Calculated properties

Calculations on C_Al in cubic aluminum arsenide (q = +1, n_def = 1 × 10²⁰ cm⁻³, no scattering by free carriers) with PBEsol (partly with r²SCAN force constants) + T-matrix and Boltzmann transport (remark: the same calculation in r2SCAN missed its lab check on dopants that give free carriers; the defect's scattering is probably a little low) yield a reduction of the lattice thermal conductivity at 300 K of 44 % and an added thermal resistivity at 300 K of 11 m K/kW.